At the HSE06 (partly with r2SCAN force constants) + T-matrix and Boltzmann transport level, interstitial Fe in wurtzite AlN (P63mc) (charge +1, 3 unpaired electrons, no free-carrier scattering, averaged over directions) (remark: the same calculation in r2SCAN missed its lab check on dopants that give free carriers; the defect's scattering is probably a little low; leaves out scattering by the defect's spin or reorientation) shows a defect concentration for a 10% reduction in lattice thermal conductivity at room temperature of 5e+18 cm⁻³ and a defect concentration for a 50% reduction in lattice thermal conductivity at room temperature of 7.3e+19 cm⁻³. At the PBEsol (partly with r2SCAN force constants) + T-matrix and Boltzmann transport level, a gold-on-gallium substitution in zinc-blende GaAs (defects of charge -2, ignoring scattering from mobile carriers) (remark: the same calculation in r2SCAN missed its lab check on dopants that give free carriers; the defect's scattering is probably a little low; from a small supercell, whose images affect the defect strongly) shows a defect concentration for a 10% reduction in lattice thermal conductivity at room temperature of 4.7e+18 cm⁻³ and a defect concentration for a 50% reduction in lattice thermal conductivity at room temperature of 1.2e+20 cm⁻³. According to PBEsol (partly with r2SCAN force constants) + T-matrix and Boltzmann transport, a niobium-on-carbon substitution in 3C-SiC (relaxed off-site Nb, interstitial–vacancy-like configuration, defect charge +3, excluding scattering by free electrons and holes) (remark: the same calculation in r2SCAN missed its lab check on dopants that give free carriers; the defect's scattering is probably a little low; may not be converged in the phonon mesh) has a defect concentration for a 10% reduction in lattice thermal conductivity at room temperature of 1.2e+18 cm⁻³ and a defect concentration for a 50% reduction in lattice thermal conductivity at room temperature of 2.4e+19 cm⁻³. According to r2SCAN + T-matrix and Boltzmann transport, a manganese-on-magnesium substitution in B1 MgO (neutral defect with 5 unpaired electrons) (remark: this method missed its lab check; leaves out scattering by the defect's spin or reorientation) has a defect concentration for a 10% reduction in lattice thermal conductivity at room temperature of 5.5e+19 cm⁻³. At the HSE06 (partly with r2SCAN force constants) + T-matrix and Boltzmann transport level, a potassium-on-aluminum substitution in corundum (Al₂O₃) (-2 charge state, K relaxed off-center, excluding scattering by free carriers, orientationally averaged) (remark: the same calculation in r2SCAN missed its lab check on dopants that give free carriers; the defect's scattering is probably a little low) shows a defect concentration for a 10% reduction in lattice thermal conductivity at room temperature of 2.8e+19 cm⁻³ and a defect concentration for a 50% reduction in lattice thermal conductivity at room temperature of 4.9e+20 cm⁻³. According to PBEsol (partly with r2SCAN force constants) + T-matrix and Boltzmann transport, Na on Ga's site in zinc-blende GaP (F-43m) (charge -2, no free-carrier scattering) (remark: the same calculation in r2SCAN missed its lab check on dopants that give free carriers; the defect's scattering is probably a little low) has a defect concentration for a 10% reduction in lattice thermal conductivity at room temperature of 8.8e+17 cm⁻³ and a defect concentration for a 50% reduction in lattice thermal conductivity at room temperature of 2.4e+19 cm⁻³. According to PBEsol (partly with r2SCAN force constants) + T-matrix and Boltzmann transport, a germanium-on-gallium substitution in hexagonal GaN (q = +1, without phonon-carrier scattering, orientational average) (remark: the same calculation in r2SCAN missed its lab check on dopants that give free carriers; the defect's scattering is probably a little low) has a defect concentration for a 10% reduction in lattice thermal conductivity at room temperature of 9.5e+19 cm⁻³. At the PBEsol (partly with r2SCAN force constants) + T-matrix and Boltzmann transport level, Hf on C's site in C (Fd-3m) (neutral) (remark: the same calculation in r2SCAN missed its lab check; from a small supercell, whose images affect the defect strongly) shows a defect concentration for a 10% reduction in lattice thermal conductivity at room temperature of 8.2e+17 cm⁻³ and a defect concentration for a 50% reduction in lattice thermal conductivity at room temperature of 1.2e+19 cm⁻³. At the PBEsol (partly with r2SCAN force constants) + T-matrix and Boltzmann transport level, a germanium-on-gallium substitution in monoclinic Ga₂O₃ (Ga_tet site, q = +1, direction-averaged, no scattering from free electrons or holes) (remark: the same calculation in r2SCAN missed its lab check on dopants that give free carriers; the defect's scattering is probably a little low) shows a defect concentration for a 10% reduction in lattice thermal conductivity at room temperature of 4.7e+20 cm⁻³. At the r2SCAN + T-matrix and Boltzmann transport level, a zirconium-on-boron substitution in c-BN (defects of charge +1, ignoring scattering from mobile carriers) (remark: this method missed its lab check on dopants that give free carriers; the defect's scattering is probably a little low) shows a defect concentration for a 10% reduction in lattice thermal conductivity at room temperature of 2.5e+18 cm⁻³ and a defect concentration for a 50% reduction in lattice thermal conductivity at room temperature of 4.1e+19 cm⁻³. According to PBEsol (partly with r2SCAN force constants) + T-matrix and Boltzmann transport, the copper interstitial in cubic In₂O₃ (defects of charge +1, ignoring scattering from mobile carriers) (remark: the same calculation in r2SCAN missed its lab check on dopants that give free carriers; the defect's scattering is probably a little low; rough, as an atom is too loosely held to be harmonic) has a defect concentration for a 10% reduction in lattice thermal conductivity at room temperature of 4.1e+18 cm⁻³ and a defect concentration for a 50% reduction in lattice thermal conductivity at room temperature of 1.2e+20 cm⁻³. At the r2SCAN + T-matrix and Boltzmann transport level, In on Ge's site in rutile GeO2 (P42/mnm) (charge -1, no free-carrier scattering, averaged over directions) (remark: this method missed its lab check on dopants that give free carriers; the defect's scattering is probably a little low) shows a defect concentration for a 10% reduction in lattice thermal conductivity at room temperature of 3.2e+19 cm⁻³ and a defect concentration for a 50% reduction in lattice thermal conductivity at room temperature of 5.9e+20 cm⁻³. At the PBEsol (partly with r2SCAN force constants) + T-matrix and Boltzmann transport level, beryllium vacancies in bromellite (BeO) (q = -2, without phonon-carrier scattering, orientational average) (remark: the same calculation in r2SCAN missed its lab check on dopants that give free carriers; the defect's scattering is probably a little low; a lower structure may have been missed; this charge state may not be the stable one) shows a defect concentration for a 10% reduction in lattice thermal conductivity at room temperature of 8.8e+18 cm⁻³ and a defect concentration for a 50% reduction in lattice thermal conductivity at room temperature of 1.1e+20 cm⁻³. At the r2SCAN + T-matrix and Boltzmann transport level, C on Al's site in zinc-blende AlAs (F-43m) (charge -1, no free-carrier scattering) (remark: this method missed its lab check on dopants that give free carriers; the defect's scattering is probably a little low) shows a defect concentration for a 10% reduction in lattice thermal conductivity at room temperature of 4.6e+18 cm⁻³ and a defect concentration for a 50% reduction in lattice thermal conductivity at room temperature of 6e+19 cm⁻³. At the HSE06 (partly with r2SCAN force constants) + T-matrix and Boltzmann transport level, Ge on Si's site in diamond cubic Si (Fd-3m) (neutral) (remark: the same calculation in r2SCAN missed its lab check) shows a defect concentration for a 10% reduction in lattice thermal conductivity at room temperature of 1e+19 cm⁻³ and a defect concentration for a 50% reduction in lattice thermal conductivity at room temperature of 2e+20 cm⁻³. According to HSE06 (partly with r2SCAN force constants) + T-matrix and Boltzmann transport, a phosphorus-on-oxygen substitution in rhombohedral ZnInGaO₄ (R3m) (ordered cell, site: O (nearest neighbors 3 Ga, 1 Zn), charge state: -1, carrier scattering excluded, directional avg.) (remark: the same calculation in r2SCAN missed its lab check on dopants that give free carriers; the defect's scattering is probably a little low; the real, disordered material conducts heat much less well) has a defect concentration for a 10% reduction in lattice thermal conductivity at room temperature of 1.2e+19 cm⁻³ and a defect concentration for a 50% reduction in lattice thermal conductivity at room temperature of 2.8e+20 cm⁻³.